DFT results

[r²SCAN] Rh3Mg2Sc (space group P-3m1): bulk modulus = 136 GPa
[r²SCAN] Sn3CrZn4P16O48 (space group P1): bulk modulus = 33 GPa
[r²SCAN] Fe3GaAl2 (space group Pmmm): bulk modulus = 137 GPa
[GGA-PBEsol] Zn2AuGd (space group Cmcm): bulk modulus = 95 GPa
[r²SCAN] Ni2Si3 (space group P63/mmc): bulk modulus = 173 GPa
[r²SCAN] Ir2GaO6 (space group P-421m): bulk modulus = 262 GPa
[r²SCAN] AlPtHf (space group Pnma): bulk modulus = 171 GPa
[r²SCAN] Sc3YO6 (space group Ibca): bulk modulus = 171 GPa
[r²SCAN] Sr3Ga4O9 (space group P-1): bulk modulus = 82 GPa
[r²SCAN] Zr2ZnN (space group P63/mmc): bulk modulus = 137 GPa
[r²SCAN] HfTe5 (space group Cmcm): bulk modulus = 18 GPa
[r²SCAN] TlMg31Ge16 (space group I-43m): bulk modulus = 55 GPa
[r2SCAN+rVV10] In15NiSe16S8 (space group Cm): bulk modulus = 20 GPa
[r2SCAN+rVV10] Bi16CrMg7Ca16 (space group P1): bulk modulus = 34 GPa
[r²SCAN] V5Si3B (space group P63/mcm): bulk modulus = 218 GPa
[r²SCAN] Co4FePr (space group P-6m2): bulk modulus = 135 GPa